First-principles data

Task: estimate the transition-state theory on HSE06-D3(BJ)//r2SCAN+rVV10 result for the reaction O-H* + HfCp(NMe2)3 → O-Hf(C5H5)(NMe2)2* + HNMe2 (HfCp(NMe2)3 = (cyclopentadienyl)tris(dimethylamido)hafnium) on OH-terminated wurtzite ZnO(0001) with a bridging hydroxyl density of 5.6 nm⁻² (1.08 nm² surface unit cell, gas-phase pressure of 10 Pa) (remark: r2SCAN+rVV10 missed its lab check on sticking probabilities; a lower path may exist; a lower, reacted state exists; includes a rearrangement of the surface; other bonds change too; the adsorbed molecule has a nearly broken bond; the polar slab has an unscreened field).
Answer: Arrhenius activation energy of the reaction from the adsorbed state at 250 °C 0.07 eV and decadic logarithm of the rate coefficient in s⁻¹ for reaction out of the adsorbed state at 250 °C 11.9

Task: estimate the transition-state theory on ωB97M-V//r2SCAN+rVV10 result for the reaction [C2H3O2]* + HfCl4 → Cl* + [C2H3O2]HfCl3* at a full inhibitor layer of acetic acid (bound by AcOH + OH* → C2H3O2* + H2O; 4.5 per nm²), less one molecule per cell, on hydroxylated m-ZrO2(-111) with 4.5 × 10¹⁴ bridging OH/cm² (1.33 nm² surface unit cell, gas-phase pressure of 10 Pa) (remark: not checked against measurements; a higher saddle may lie on the way; an unconfirmed saddle; with estimated vibrations).
Answer: Arrhenius activation energy of the reaction from the adsorbed state at 250 °C 0.27 eV, decadic logarithm of the rate coefficient in s⁻¹ for reaction out of the adsorbed state at 250 °C 10.5 and log10(r_fwd / s⁻¹) per site at 250 °C, reverse reaction neglected 4.1

Q: What does transition-state theory on r2SCAN+rVV10 give for the reaction [C4H10O3P]* + HfI4 → I* + [C4H10O3P]HfI3* at a full inhibitor layer of butylphosphonic acid (bound by BuPO3H2 → PC4H10O3* + ½ H2; 5.4 per nm²), less one molecule per cell, on clean copper (111) surface (1.48 nm² surface unit cell, gas-phase pressure of 10 Pa) (remark: not checked against measurements; a lower path may exist; from a constrained structure, not a true saddle; the reference layer relaxed to a lower form; the top may be a constrained point on the way into the layer; with estimated vibrations)?
A: The Arrhenius activation energy of the reaction from the adsorbed state at 250 °C is 1.97 eV, the log10 of the frequency factor for reaction of the adsorbed molecule in s⁻¹ at 250 °C is 13.1, the decadic logarithm of the rate coefficient in s⁻¹ for reaction out of the adsorbed state at 250 °C is -5.9, the decadic logarithm of the reverse reaction rate constant, k in s⁻¹, at 250 °C is -8.4 and the decadic logarithm of the reaction probability per incident molecule at 250 °C is -21.0.

Task: estimate the transition-state theory on r2SCAN+rVV10 result for the reaction Ru(cymene)(chd) → C16H21Ru* + H* (by C-H scission; Ru(cymene)(chd) = (1,3-cyclohexadiene)(p-cymene)ruthenium) at a full inhibitor layer of bis(dimethylamino)dimethylsilane (bound by SiMe2(NMe2)2 → SiC6H17N2* + ½ H2; 1.9 per nm²), less one molecule per cell, on clean ruthenium (0001) surface (1.57 nm² surface unit cell, gas-phase pressure of 10 Pa) (remark: not checked against measurements; from a constrained structure, not a true saddle; the top may be a constrained point on the way into the layer; with estimated vibrations).
Answer: Arrhenius activation energy of the reaction from the adsorbed state at 250 °C 0.73 eV, log10 of the frequency factor for reaction of the adsorbed molecule in s⁻¹ at 250 °C 12.3, decadic logarithm of the rate coefficient in s⁻¹ for reaction out of the adsorbed state at 250 °C 5.3 and decadic logarithm of the reaction probability per incident molecule at 250 °C -1.0

Q: What does transition-state theory on r2SCAN+rVV10 give for the reaction [C6H6N]* + MoOCl4 → Cl* + [C6H6N]MoOCl3 at a full inhibitor layer of aniline (bound by aniline → C6H6N* + ½ H2; 4.5 per nm²) on bare TiN(100) surface (1.78 nm² surface unit cell, gas-phase pressure of 10 Pa) (remark: not checked against measurements; each molecule is taken to wait as the bound ion; from a constrained structure, not a true saddle; its electronic state is in doubt; other bonds change too; the adsorbed precursor is ionized, so this holds only at about one per cell; the top may be a constrained point on the way into the layer; with estimated vibrations)?
A: The Arrhenius activation energy of the reaction from the adsorbed state at 400 °C is 1.02 eV, the log10 of the frequency factor for reaction of the adsorbed molecule in s⁻¹ at 400 °C is 12.2 and the decadic logarithm of the rate coefficient in s⁻¹ for reaction out of the adsorbed state at 400 °C is 4.5.

Task: estimate the transition-state theory on optB88-vdW//r2SCAN+rVV10 result for the reaction O-H* + MoCl5 → O-MoCl4* + HCl at a full inhibitor layer of (dimethylamino)trimethylsilane (bound by SiMe3(NMe2) + H* → SiC3H9* + C2H7N; 3.4 per nm²), less one molecule per cell, on Si(100)-(2×1) surface with one OH and one H per dimer and all OH groups aligned on one side of the row (1.18 nm² surface unit cell, gas-phase pressure of 10 Pa) (remark: not checked against measurements; an electron may have moved between the precursor and the surface; its electronic state is in doubt; with estimated vibrations).
Answer: Arrhenius activation energy of the reaction from the adsorbed state at 400 °C 1.32 eV and decadic logarithm of the rate coefficient in s⁻¹ for reaction out of the adsorbed state at 400 °C 1.2

Task: estimate the transition-state theory on optB88-vdW//r2SCAN+rVV10 result for the reaction Cl* + Hf(NEtMe)4 → NEtMe* + HfCl(NEtMe)3 (Hf(NEtMe)4 = tetrakis(ethylmethylamido)hafnium) on HfO2(-111) (monoclinic, chlorinated, terminal Cl 2.3/nm², bridging Cl 6.9/nm²) (1.31 nm² surface unit cell, gas-phase pressure of 10 Pa) (remark: r2SCAN+rVV10 missed its lab check on sticking probabilities; includes the strain of a crowded layer).
Answer: Arrhenius activation energy of the reaction from the adsorbed state at 250 °C 1.52 eV, decadic logarithm of the rate coefficient in s⁻¹ for reaction out of the adsorbed state at 250 °C -5.1, decadic logarithm of the reverse reaction rate constant, k in s⁻¹, at 250 °C -4.0 and decadic logarithm of the reaction probability per incident molecule at 250 °C -15.2

Task: estimate the transition-state theory on optB88-vdW//r2SCAN+rVV10 result for the reaction LaCp3 → C15H14La* + H* (by C-H scission; LaCp3 = tris(cyclopentadienyl)lanthanum) at a full inhibitor layer of butanethiol (bound by BuSH → C4H9S* + ½ H2; 6.1 per nm²), less one molecule per cell, on clean tungsten (110) surface (1.48 nm² surface unit cell, gas-phase pressure of 10 Pa) (remark: not checked against measurements; from a constrained structure, not a true saddle; the inhibitors move aside, over an unknown barrier; the reference layer relaxed to a lower form; the top may be a constrained point on the way into the layer; with estimated vibrations).
Answer: Arrhenius activation energy of the reaction from the adsorbed state at 250 °C 4.08 eV, decadic logarithm of the rate coefficient in s⁻¹ for reaction out of the adsorbed state at 250 °C -28.3 and decadic logarithm of the reaction probability per incident molecule at 250 °C -37.1